First-principles data

Fe2 Pd6 V1 (space group Fmmm), (001) face, slab thickness = 11.5 Å; r²SCAN (remark: doubtful); net magnetic moment: 0.65 μB/atom
H2 S2 Se1 Th2 (space group R-3m), free-standing 2D crystal, 1 ML; HSEsol; calculated band gap: 3.57 eV